Computed values

According to r2SCAN+rVV10, a substrate-free HfO2 film 6 cation layers thick, cut parallel to the (100) plane of the non-polar Pbcn crystal (top and bottom surfaces each with 1 H2O added per 30 Å², Miller indices of the 4.9 × 5.7 × 5.2 Å cell) (remark: not checked against measurements; sensitive to the arrangement of H; the k-mesh can miss a band edge) has an ionisation energy (mean of both faces) of 7.13 eV, an electron affinity (mean of both faces) of 2.29 eV and a calculated band gap (counting any surface states) of 4.85 eV.

At the one-shot HSE06 on r2SCAN+rVV10 orbitals and geometries level, a free-standing cubic (P-43m) ZrO2(111) slab with 5 cation layers (at -1.5% biaxial strain, bare, held to its symmetry) (remark: not checked against measurements; keeps its phase only while its symmetry is held; the k-mesh can miss a band edge) shows an ionisation energy (polarization's positive face) of 7.93 eV, an ionisation energy (polarization's negative face) of 8.00 eV, an electron affinity (polarization's positive face) of 2.46 eV, an electron affinity (polarization's negative face) of 2.53 eV and a calculated band gap (counting any surface states) of 5.47 eV.

At the r2SCAN+rVV10 level, a substrate-free Hf0.5Zr0.5O2 film 8 cation layers thick, cut parallel to the (101) plane of the non-polar Pbcn crystal (bare slab with cations ordered in alternating Hf and Zr planes, Miller indices for a 4.9 × 5.7 × 5.2 Å cell) (remark: the same calculation in HSE06 missed its lab check; it may have no barrier to the lower form; only metastable; the k-mesh can miss a band edge) shows an ionisation energy (from the bulk band edge, face with the higher vacuum level) of 7.21 eV and an ionisation energy (from the bulk band edge, face with the lower vacuum level) of 6.29 eV.